Simulation summary

crystal & space group & theory & remark & enthalpy of mixing ΔH_mix from the P4/mmm end members Ti2Pt9In and Hf2Pt9In [meV per atom] \\
\hline
HfTi3Pt18In2 & I4mm & OFR2 & doubtful: it includes the strain energy of another functional's geometry & 2.787 \\